{"formula": "HfVS3Te", "sg": "P3m1", "case": "under biaxial strain of +1.5% in the (0001) plane", "xc": "HSE06", "calculated energy band gap [eV]": 0.00}